Calculated properties

MgPdPt₂N₃F₃ (Pm, no. 6); PET-MAD-S 1.6 (machine-learned potential) (remark: doubtful: the cell and its end members may not have kept one structure); energy of mixing from MgPt3N3F3 and MgPd3N3F3 in the Pm structure -50.24 meV/atom